{"formula": "CdMg3Se4", "sg": "P-43m", "case": "point defect Cd(Mg)×, 32-site supercell", "xc": "r2SCAN", "average outward displacement of the defect's nearest neighbors [angstrom]": 0.073, "max. displacement of host atoms [angstrom]": 0.073}
{"formula": "Ti3MoRuCo", "sg": "P4mm", "case": "Nb substituting for Mo, 1 in 4", "xc": "optB86b-vdW", "density of electronic states g(E) within roughly 0.4 eV on either side of the Fermi level [states/eV per atom]": 0.839}
{"formula": "BiIn4", "sg": "C2/m", "xc": "PBEsol", "minimum interatomic distance [angstrom]": 3.174}
{"formula": "Ba3InSe4Cl", "sg": "I4/mcm", "case": "neutral Ba vacancy (9-fold site), 36-atom cell", "xc": "PBEsol", "remark": "doubtful: the moment doesn't fit the electron count, so bands are partly filled on this k-mesh", "M_tot per cell [μ_B]": 1.145, "max. atomic spin moment m_s [μ_B]": 0.090}
{"formula": "I3RbZn", "sg": "C2/m", "case": "(001) facet, d_slab = 17.5 Å", "xc": "r2SCAN+D3(BJ)+SOC", "remark": "doubtful: it includes the strain energy of another functional's geometry", "surface formation energy [J/m^2]": 0.11}
{"formula": "Al2Au8Zn", "sg": "P-1", "case": "(001) facet, d_slab = 13.2 Å", "xc": "SOGGA", "remark": "doubtful: it includes the strain energy of another functional's geometry", "surface formation energy [J/m^2]": 1.25}
{"formula": "CaHf2O6Pb", "sg": "Imm2", "case": "point defect Va(O)× (site 1 of 3), 40-site supercell", "xc": "HSE06", "average outward displacement of the defect's nearest neighbors [angstrom]": 0.121, "max. displacement of host atoms [angstrom]": 0.363}
{"formula": "Mg3O4Zn", "sg": "C2/c", "case": "point defect Va(Mg)× (site 1 of 2), 32-site supercell", "xc": "r2SCAN", "M_tot per cell [μ_B]": 1.998, "max. atomic spin moment m_s [μ_B]": 0.226}
{"formula": "Mn3B2", "sg": "P4/mbm", "xc": "HSE06", "density of electronic states g(E) within roughly 0.4 eV on either side of the Fermi level [states/eV per atom]": 0.458, "DOS spin polarization near E_F [%]": -21.74, "max. atomic spin moment m_s [μ_B]": 3.122}
{"formula": "Br2Cl4Cs2Zr", "sg": "C2/m", "case": "(001) facet, d_slab = 12.2 Å", "xc": "HSE06", "theoretical smallest direct gap [eV]": 4.576}
{"formula": "Au8Nb", "sg": "I4/mmm", "xc": "PET-OMAD-S (machine-learned potential)", "cell volume per atom [A^3/atom]": 17.0}
{"formula": "Ti4Nb4Zn", "sg": "I4/mmm", "case": "(100) surface, 9.4 Å film", "xc": "r2SCAN+rVV10", "WF [eV]": 3.66}
{"formula": "B2Mo5P", "sg": "Fmmm", "case": "point defect C(B), 1 of 8 replaced", "xc": "rev-vdW-DF2", "remark": "doubtful: it includes the strain energy of another functional's geometry", "substitution energy [eV]": 1.61}
{"formula": "MgZnGa4Se6Te2", "sg": "C2", "xc": "HSE06", "directional harmonic mean hole mass ⟨1/m_h*⟩⁻¹ [m_e]": 0.380, "ΔE_mix vs. C2 MgGa2Se3Te and C2 ZnGa2Se3Te [meV atom⁻¹]": 15.84}
{"formula": "AgBa2Pd3Sb4", "sg": "P-4m2", "case": "point defect H(i)×, 30-atom supercell, referenced to the pure elements", "xc": "PBEsol", "defect formation enthalpy ΔH_f [eV]": 0.14}
{"formula": "PdRhTi4", "sg": "P4/mmm", "case": "(110) facet, d_slab = 8.6 Å", "xc": "PBEsol", "density of electronic states g(E) within roughly 0.2 eV on either side of the Fermi level [states/eV per atom]": 1.279}